Within harmonic transition-state theory on r2SCAN+rVV10//rev-vdW-DF2, the reaction AlH3(N(CH3)3)* → AlH2(N(CH3)3)* + H* on Al-terminated Al3Ta(110) precovered with 7.2 CH3 per nm² (surface cell area 1.4 nm²) (remark: the same calculation in rev-vdW-DF2 missed its lab check on clean surfaces' barriers; the layer has a lower arrangement that the search missed; any barrier to entering the layer is left out; only an estimate, as no saddle converged; may be too fast, as any rise to the separated fragments isn't counted) is found to have a log10 of the reaction probability per collision from the gas (300 °C, if the layer doesn't block it) of 0.0.
the reaction N2H4* → 2 NH2* on Ru(0001) precovered with 1.3 dmbd per nm² (1.59 nm² cell, dmbd: 2,3-dimethylbutadiene) was studied in harmonic transition-state theory on rev-vdW-DF2 (remark: this method missed its lab check on clean surfaces' barriers; any barrier to entering the layer is left out), where its log10 of the reaction probability per collision from the gas (300 °C, if the layer doesn't block it) equals 0.0.
the reaction Ir(cod)(Cp)* → Ir(cyclo[CCHCHCHCH])(cod)* + H* on Ir(211) precovered with 5.5 H per nm² (1.82 nm² cell, cod: 1,5-cyclooctadiene) was studied in harmonic transition-state theory on rev-vdW-DF2 (remark: this method missed its lab check on clean surfaces' barriers; the barrier may be far too high, as the path may not begin at the reactant's lowest pose; may be too fast, as any rise to the separated fragments isn't counted), where its log10 of the reaction probability per collision from the gas (300 °C, if the layer doesn't block it) equals 0.0.
CH<sub>3</sub>CH(CH<sub>3</sub>)OH* → CH<sub>3</sub>CH(CH<sub>2</sub>)OH* + H* on Mo(110) precovered with 10.7 O/nm² (surface cell area 1.12 nm²) was studied in harmonic transition-state theory on r2SCAN+rVV10//rev-vdW-DF2 (remark: the same calculation in rev-vdW-DF2 missed its lab check on clean surfaces' barriers; the layer has a lower arrangement that the search missed; the barrier may be too high, as the path starts above the reactants' lowest state; any barrier to entering the layer is left out; may be too fast, as any rise to the separated fragments isn't counted), where its log10 of the reaction probability per collision from the gas (300 °C, if the layer doesn't block it) equals -4.4.
surface reaction Si<sub>3</sub>H<sub>8</sub>* → SiH<sub>3</sub>SiH<sub>2</sub>* + SiH<sub>3</sub>* over Si-terminated tetragonal MoSi<sub>2</sub>(112) pre-covered by 5.6 I atoms per square nanometre (surface cell area 1.24 nm²) was studied in harmonic transition-state theory on rev-vdW-DF2 (remark: this method missed its lab check on clean surfaces' barriers; the barrier may be far too high, as the path may not begin at the reactant's lowest pose; the surface itself rearranges; the layer rearranges into a higher form than its reference, and a lower one may exist; the search may have missed a lower arrangement of the layer; only an estimate, as no saddle converged), where its log10 of the reaction probability per collision from the gas (300 °C, if the layer doesn't block it) equals -24.8.
RhCl₃* → RhCl₂* + Cl* on Rh(111) already carrying 9.9 × 10¹⁴ CO/cm² (simulation cell of 1.01 nm² in the surface plane) was studied in harmonic transition-state theory on RPBE//rev-vdW-DF2 (remark: may be too fast, as any rise to the separated fragments isn't counted), where its log10 of the reaction probability per collision from the gas (300 °C, if the layer doesn't block it) equals -21.6.
Within harmonic transition-state theory on RPBE//rev-vdW-DF2, the HCl* dissociation step to Cl* + H* on NiSi(111), Ni/Si termination, 6.9 Cl per nm² precoverage (surface cell area 1.16 nm²) is found to have a log10 of the reaction probability per collision from the gas (300 °C, if the layer doesn't block it) of -11.0.
Within harmonic transition-state theory on RPBE//rev-vdW-DF2, bromine transfer from SiH<sub>2</sub>Br<sub>2</sub>* to the Sc/Si-terminated ScSi(010) surface (c < a < b axis convention) to give SiH<sub>2</sub>Br* and Br* (remark: it probably has a faster way to split; no saddle was found on the path) is found to have a log10 of the reaction probability per collision from the gas (300 °C) of 0.0.
Within harmonic transition-state theory on rev-vdW-DF2, dissociation of adsorbed SiH<sub>3</sub>Cl into SiH<sub>3</sub>* and Cl* on Si-terminated TaSi<sub>2</sub>(10-12) bearing 7.9 CH<sub>3</sub> per nm² (surface cell area 1.53 nm²) (remark: this method missed its lab check on clean surfaces' barriers; the layer has a lower arrangement that the search missed; the barrier may be far too high, as the path may not begin at the reactant's lowest pose; the saddle has no imaginary mode on a rigid slab; the surface itself rearranges; further bonds break past the saddle) is found to have a log10 of the reaction probability per collision from the gas (300 °C, if the layer doesn't block it) of -9.3.
the reaction Co(EtCp)2* → Co(cyclo[C(CHCH3)CHCHCHCH])(EtCp)* + H* on Si-terminated CoSi2(111) precovered with 8.1 H per nm² (surface cell area 1.49 nm²) was studied in harmonic transition-state theory on rev-vdW-DF2 (remark: this method missed its lab check on clean surfaces' barriers; the layer has a lower arrangement that the search missed; any barrier to entering the layer is left out; may be too fast, as any rise to the separated fragments isn't counted), where its log10 of the reaction probability per collision from the gas (300 °C, if the layer doesn't block it) equals -4.6.
the reaction Ti(CH3)Cl3* → Ti(CH3)Cl2* + Cl* on Si-terminated C54-TiSi2(111) precovered with 8.8 CH3 per nm² (1.36 nm² cell) was studied in harmonic transition-state theory on optB88-vdW//rev-vdW-DF2 (remark: the same calculation in rev-vdW-DF2 missed its lab check on clean surfaces' barriers; the barrier may be too high, as the path starts above the reactants' lowest state; the surface itself rearranges; the layer rearranges into a higher form than its reference, and a lower one may exist; may include a further rebuilding of the surface; may be too fast, as any rise to the separated fragments isn't counted), where its log10 of the reaction probability per collision from the gas (300 °C, if the layer doesn't block it) equals -19.4.
Within harmonic transition-state theory on optB88-vdW//rev-vdW-DF2, the reaction Si<sub>3</sub>H<sub>8</sub>* → SiH<sub>3</sub>SiHSiH<sub>3</sub>* + H* on Ni-terminated δ-Ni<sub>2</sub>Si(100) (axes b < a < c) precovered with 2.9 CH<sub>2</sub>CHCH<sub>2</sub> per nm² (surface cell area 1.05 nm²) (remark: the same calculation in rev-vdW-DF2 missed its lab check on clean surfaces' barriers; the layer rearranges into a higher form than its reference, and a lower one may exist) is found to have a log10 of the reaction probability per collision from the gas (300 °C, if the layer doesn't block it) of 0.0.
the reaction AlCl3* → AlCl2* + Cl* on Al/Sc-terminated Al3Sc(111) precovered with 2.5 (MeCp) per nm² (2.03 nm² cell) was studied in harmonic transition-state theory on r2SCAN+rVV10//rev-vdW-DF2 (remark: the same calculation in rev-vdW-DF2 missed its lab check on clean surfaces' barriers; the saddle has no imaginary mode on a rigid slab; the surface itself rearranges; the layer rearranges into a higher form than its reference, and a lower one may exist; may include a further rebuilding of the surface; may be too fast, as any rise to the separated fragments isn't counted), where its log10 of the reaction probability per collision from the gas (300 °C, if the layer doesn't block it) equals 0.0.
Within harmonic transition-state theory on optB88-vdW//rev-vdW-DF2, the reaction SiH3N(CH3)2* → SiH2N(CH3)2* + H* on Si-terminated IrSi(011) (axes b < a < c) precovered with 2.5 CH2CHCH2 per nm² (surface cell area 1.57 nm²) (remark: the same calculation in rev-vdW-DF2 missed its lab check on clean surfaces' barriers; the layer rearranges into a higher form than its reference, and a lower one may exist; any barrier to entering the layer is left out; may be too fast, as any rise to the separated fragments isn't counted) is found to have a log10 of the reaction probability per collision from the gas (300 °C, if the layer doesn't block it) of -3.9.
Within harmonic transition-state theory on r2SCAN+rVV10//rev-vdW-DF2, the reaction Al(CH3)3* → Al(CH3)2* + CH3* on Al/Ni-terminated NiAl(110) precovered with 3.0 (EtCp) per nm² (1.64 nm² cell) (remark: the same calculation in rev-vdW-DF2 missed its lab check on clean surfaces' barriers; the saddle has no imaginary mode on a rigid slab; the layer rearranges into a higher form than its reference, and a lower one may exist; any barrier to entering the layer is left out) is found to have a log10 of the reaction probability per collision from the gas (300 °C, if the layer doesn't block it) of -8.7.
Within harmonic transition-state theory on r2SCAN+rVV10//rev-vdW-DF2, the reaction Ti(N(CH3)2)2Cl2* → Ti(N(CH3)2)Cl2* + N(CH3)2* on Al-terminated Al3Ti(110) precovered with 2.9 N(CH3)2 per nm² (1.4 nm² cell) (remark: the same calculation in rev-vdW-DF2 missed its lab check on clean surfaces' barriers; may include the slab's own magnetism; the layer rearranges into a higher form than its reference, and a lower one may exist; may be too fast, as any rise to the separated fragments isn't counted) is found to have a log10 of the reaction probability per collision from the gas (300 °C, if the layer doesn't block it) of -12.4.
Within harmonic transition-state theory on r2SCAN+rVV10//rev-vdW-DF2, the reaction Ru(acac)2(CO)2* → Ru(acac)(CO)2* + acac* on Al-terminated RuAl(100) precovered with 14.9 Al per nm² (1.61 nm² cell, acac: acetylacetonate) (remark: the same calculation in rev-vdW-DF2 missed its lab check on clean surfaces' barriers; the layer is metastable; DFT didn't follow the whole path; may be too fast, as any rise to the separated fragments isn't counted) is found to have a log10 of the reaction probability per collision from the gas (300 °C) of 0.0.
Within harmonic transition-state theory on rev-vdW-DF2, the Si<sub>2</sub>Cl<sub>6</sub>* → 2 SiCl<sub>3</sub>* reaction on silicon-terminated Mo<sub>3</sub>Si(110) carrying a 3.0 nm⁻² CO precoverage (surface cell area 1.35 nm²) (remark: this method missed its lab check on clean surfaces' barriers; any barrier to entering the layer is left out; DFT didn't follow the whole path; may be too fast, as any rise to the separated fragments isn't counted) is found to have a log10 of the reaction probability per collision from the gas (300 °C, if the layer doesn't block it) of -3.6.
Within harmonic transition-state theory on RPBE//rev-vdW-DF2, the reaction Ni(CH2CHCH2)2* → Ni(CH2CHCH2)(CH2CHCH)* + H* on Si-terminated NiSi2(111) precovered with 7.8 H per nm² (1.15 nm² cell) (remark: the barrier may be too high, as the path starts above the reactants' lowest state; the layer rearranges into a higher form than its reference, and a lower one may exist; may be too fast, as any rise to the separated fragments isn't counted) is found to have a log10 of the reaction probability per collision from the gas (300 °C, if the layer doesn't block it) of -21.3.